We ran r²SCAN on an O atom (bonded to 2 In, 1 Ga and 1 Zn; 2.86 Å from the defect) at an O vacancy holding one H (charge +1; as H on metal; the missing O was bonded to 2 In and 2 Zn; nearest metals Zn at 1.7 Å, In at 2.3 Å, Zn at 2.4 Å, In at 2.8 Å and Zn at 4.3 Å) in amorphous InGaZnO4 of low density (5.24 g/cm³) (remark: such values missed their lab check; a learned potential made the glass; includes a lasting rearrangement of the glass) and found that its ¹⁷O C_Q is 2.56 MHz and its quadrupolar asymmetry parameter η_Q is 0.84.